Computed values

At the MACE-MPA-0 (machine-learned potential) level, LT-TiPtGe (-1.5% (110) biaxial strain) shows a volume of 17.7 Å³/atom.